When the surface reaction CH3C(O)CHCCCH* + O* ⟶ CH2C(O)CHCCCH* + OH* on the Rh(100) slab is calculated with r²SCAN+rVV10//rev-vdW-DF2 (remark: not checked against measurements), the reaction energy (each species adsorbed separately) is -0.26 eV.

We ran r²SCAN+rVV10//rev-vdW-DF2 on the surface reaction Ir(CH2CHCH2)2* + O* ⟶ Ir(CH2CHCH2)(CH2CHCH)* + OH* on the Ir(100) slab (remark: this method puts whole depositions too far uphill) and found that its reaction energy (each species adsorbed separately) is -0.52 eV.